Simulation summary

RhRuMgSi [F4̄3m] was studied in r²SCAN, where its spectral position of the reflectivity minimum equals 730 nm and its reflectance at the local minimum of the reflection spectrum equals 36 %.

AlPt₂Ba₅O₁₁ [Pnma] was studied in r²SCAN, where its barium 5d density of states at the Fermi energy per eV per barium atom equals 0.051, its platinum 5d density of states at the Fermi energy per eV per platinum atom equals 1.16, its aluminum 3p density of states at the Fermi energy per eV per aluminum atom equals 0.003 and its oxygen 2p density of states at the Fermi energy per eV per oxygen atom equals 0.36.

SrBa₂Ge₁₂O₂₇ [C2] was studied in r2SCAN shifted to the HSE06 gap, where its refractive index n (λ → ∞) equals 1.76, its high-frequency relative permittivity equals 3.09, its optical constant n at 589 nm equals 1.78, its long-wavelength birefringence equals 0.005, its 589 nm birefringence equals 0.005 and its Abbe no. equals 52.

Within r2SCAN+rVV10 shifted to the HSE06 gap, W₃Te₄Se₂ [P3m1] is found to have a refractive index n (λ → ∞) of 3.66, a high-frequency relative permittivity of 13.4, an optical constant n at 589 nm of 4.38, a long-wavelength birefringence of 0.780, a 589 nm birefringence of 1.198 and a threshold energy for direct absorption of 1 per micrometer of 1.45 eV.

Ga₄TlI₅ [Immm] was studied in r2SCAN+rVV10, where its main component V_zz of the EFG tensor at Tl equals -6.59 ×10²¹ V/m² and its asymmetry parameter η of the Tl EFG tensor equals 0.51.

RuRhP [Pnma] was studied in r²SCAN, where its density of states at the Fermi level equals 0.49 per eV per atom.

YNi5Ge2 [Immm] was studied in r²SCAN, where its Y 4d electron count per atom (filled states) equals 2.2, its DOS-weighted average of E − E_F over occupied Y 4d states equals -2.78 eV, its Ni 3d electron count per atom (filled states) equals 8.9, its DOS-weighted average of E − E_F over occupied Ni 3d states equals -2.07 eV, its Ge 4s electron count per atom (filled states) equals 1.4 and its DOS-weighted average of E − E_F over occupied Ge 4s states equals -9.76 eV.

C₅H₅CdIN₆O [P2₁/c] was studied in r2SCAN+rVV10 shifted to the HSE06 gap, where its refractive index n (λ → ∞) equals 1.77, its high-frequency relative permittivity equals 3.14, its optical constant n at 589 nm equals 1.83, its long-wavelength birefringence equals 0.233, its 589 nm birefringence equals 0.272 and its Abbe no. equals 18.

InHfTaO6 [P-31c] was studied in r²SCAN, where its K_0 equals 179 GPa.

Within r²SCAN, RuAgO₄ [P1̄] is found to have an energy offset ΔE to the next same-spin valence band of 0.34 eV.

TlAgB₂F₈ [R3̄] was studied in r²SCAN, where its mean Tl Bader volume equals 28.4 Å³, its mean Ag Bader volume equals 20.6 Å³, its mean B Bader volume equals 1.0 Å³ and its mean F Bader volume equals 15.1 Å³.

Within r2SCAN+rVV10, Y₃PoI₇ [P3m1] is found to have an Y 4d electron count per atom (filled states) of 1.8, a Po 6p electron count per atom (filled states) of 4.5, a DOS-weighted average of E − E_VBM over occupied Po 6p states of -0.61 eV, an I 5p electron count per atom (filled states) of 5.3 and a DOS-weighted average of E − E_VBM over occupied I 5p states of -1.90 eV.